| Crystal | Symmetry | System | experiment | Theory | Remark | Result |
|---|---|---|---|---|---|---|
| AuCu2AsSe3S | Cm | +1.5% uniaxial strain along [001] | - | GGA-PBE | - | density of states within about 0.2 eV of the Fermi level 0.557 states/eV per atom; energy relative to the unstrained cell 0.348 meV/atom; uniaxial stress, positive in tension 0.375 GPa |
| hcp elemental rhodium | P63/mmc | - | - | revPBE | - | density of states within about 0.2 eV of the Fermi level 1.750 states/eV per atom |
| Ti2ZnN2 | P4mm | at 10 GPa | - | GGA-PBEsol | - | density of states within about 0.2 eV of the Fermi level 0.457 states/eV per atom |
| iron dibromide | - | sheet, +4% biaxial strain in its plane | - | GGA-PBE | - | density of states within about 0.2 eV of the Fermi level 1.166 states/eV per atom; spin polarisation near the Fermi level -100 %; largest spin moment on one atom 3.519 μB; energy relative to the unstrained cell 19.37 meV/atom; mean in-plane stress, positive in tension 1.472 N/m |
| ordered CrHf0.5Ti0.5N2 | P2/m | +2.4% shear strain between [100] and [010] | - | WC | - | density of states within about 0.2 eV of the Fermi level 0.257 states/eV per atom; spin polarisation near the Fermi level -68.09 %; largest spin moment on one atom 2.178 μB |
| Ti2PtSe2Te4 | P3m1 | - | - | GGA-PBE | - | density of states within about 0.2 eV of the Fermi level 0.477 states/eV per atom |
| Pb2NbZrO6 | P4/mmm | - | - | rSCAN | - | density of states within about 0.2 eV of the Fermi level 0.365 states/eV per atom |
| Sr2TiNbO6 | I4/m | +3% biaxial strain in the (001) plane, other dimensions held | - | AM05 | - | density of states within about 0.2 eV of the Fermi level 0.222 states/eV per atom; energy relative to the unstrained cell 27.10 meV/atom; mean in-plane stress, positive in tension 10.90 GPa |
| ZrTaSi2 | P21/m | -2.4% uniaxial strain along [001] | - | MS2 | - | density of states within about 0.2 eV of the Fermi level 0.443 states/eV per atom |
| NbSiC2 | R3m | - | - | GGA-PBE | - | density of states within about 0.2 eV of the Fermi level 0.469 states/eV per atom; mean Fermi velocity 3.319 10⁵ m/s |
| rutile-type tungsten(IV) oxide | - | +1.5% biaxial strain in the (001) plane | - | GGA-PBEsol | - | density of states within about 0.2 eV of the Fermi level 0.233 states/eV per atom |
| elemental iron | Fm-3m | - | Fe (Im-3m): shear modulus 81.4 GPa (293 K), Young's modulus 197 GPa (refined iron) | GGA-PBEsol | doubtful | density of states within about 0.2 eV of the Fermi level 1.599 states/eV per atom; mean Fermi velocity 3.787 10⁵ m/s; shear modulus (Hill average) 196.4 GPa; Young's modulus (Hill average) 488.3 GPa; elastic constant C11 474.7 GPa; elastic constant C12 237.7 GPa |
| PdCo3GeSi3 | Pm | - | - | GGA-PBEsol | - | density of states within about 0.2 eV of the Fermi level 0.347 states/eV per atom |
| Cr2FeRuN | P4/mmm | +2% biaxial strain in the (110) plane | - | r²SCAN+rVV10 | - | density of states within about 0.2 eV of the Fermi level 1.169 states/eV per atom |
| CoNi3GeSi3 | Pm | +3% biaxial strain in the (010) plane | - | r2SCAN meta-GGA | - | density of states within about 0.2 eV of the Fermi level 0.297 states/eV per atom; energy relative to the unstrained cell 7.039 meV/atom; mean in-plane stress, positive in tension 3.225 GPa |
| PbB2VO6 | R-3 | - | - | GGA-PBEsol | - | density of states within about 0.2 eV of the Fermi level 0.469 states/eV per atom; spin polarisation near the Fermi level 100 %; largest spin moment on one atom 0.814 μB |
| Sn3As5 | R3m | at 1 GPa | - | rev-vdW-DF2 | doubtful | density of states within about 0.2 eV of the Fermi level 0.297 states/eV per atom |
| AgIn | P-6m2 | +2.25% uniaxial strain along [11-20], other dimensions held | - | GGA-PBE | - | density of states within about 0.2 eV of the Fermi level 0.325 states/eV per atom; mean Fermi velocity 10.95 10⁵ m/s; energy relative to the unstrained cell 2.218 meV/atom; uniaxial stress, positive in tension 1.411 GPa |
| TiSnS4 | Cmmm | on the lattice of HfSnS4 | - | r2SCAN meta-GGA | doubtful | density of states within about 0.2 eV of the Fermi level 0.083 states/eV per atom |
| NbZrTi2Si4 | Pmmm | +1.6% uniaxial strain along [001] | - | GGA-PBEsol | - | density of states within about 0.2 eV of the Fermi level 0.524 states/eV per atom; energy relative to the unstrained cell 1.598 meV/atom; uniaxial stress, positive in tension 2.322 GPa |
| ordered Ta2.5Nb0.5Sb | P-4m2 | +2% biaxial strain in the (001) plane | - | LAK | - | density of states within about 0.2 eV of the Fermi level 0.365 states/eV per atom; energy relative to the unstrained cell 18.75 meV/atom; mean in-plane stress, positive in tension 7.585 GPa |
| Th2SbN2 | I4/mmm | -3% biaxial strain in the (001) plane | - | DFT-LDA | - | density of states within about 0.2 eV of the Fermi level 0.179 states/eV per atom |
| Au2InAs | Pmn21 | - | - | DFT-LDA | - | density of states within about 0.2 eV of the Fermi level 0.354 states/eV per atom |
| PbSb | P4/mmm | - | - | GGA-PBE | doubtful | density of states within about 0.2 eV of the Fermi level 0.637 states/eV per atom; mean Fermi velocity 11.00 10⁵ m/s |
| Fe2PtCo | Cmmm | - | - | GGA-PBEsol | - | density of states within about 0.2 eV of the Fermi level 0.924 states/eV per atom; mean Fermi velocity 3.062 10⁵ m/s; spin polarisation near the Fermi level -51.95 %; largest spin moment on one atom 2.623 μB; Drude plasma energy (mean over directions) 5.609 eV; resistivity times mean free path, ρλ (mean over directions) 8.003 10⁻¹⁶ Ω m² |
| arsenic monoselenide | Fm-3m | - | - | GGA-PBEsol | doubtful | density of states within about 0.2 eV of the Fermi level 0.642 states/eV per atom; mean Fermi velocity 12.81 10⁵ m/s |
| NbMo3C2N2 | P3m1 | - | - | r2SCAN meta-GGA | - | density of states within about 0.2 eV of the Fermi level 0.308 states/eV per atom |
| MgAuGa | P-62m | - | - | r2SCAN meta-GGA | - | density of states within about 0.2 eV of the Fermi level 0.272 states/eV per atom |
| Hg2AsCl | R3m | - | - | SCAN | - | density of states within about 0.2 eV of the Fermi level 0.151 states/eV per atom; mean Fermi velocity 3.180 10⁵ m/s |
| NbZr2O6 | P-3m1 | -0.5% biaxial strain in the (11-20) plane | - | GGA-PBE | - | density of states within about 0.2 eV of the Fermi level 0.663 states/eV per atom; energy relative to the unstrained cell 0.686 meV/atom; mean in-plane stress, positive in tension -1.794 GPa |
| PtNi2 | I4/mmm | - | - | GGA-PBEsol | - | density of states within about 0.2 eV of the Fermi level 1.628 states/eV per atom; mean Fermi velocity 2.811 10⁵ m/s; spin polarisation near the Fermi level -72.63 %; largest spin moment on one atom 0.770 μB |
| AlB2-type vanadium diboride | P6/mmm | - | - | PBE+SOC | - | density of states within about 0.2 eV of the Fermi level 0.407 states/eV per atom; mean Fermi velocity 4.907 10⁵ m/s |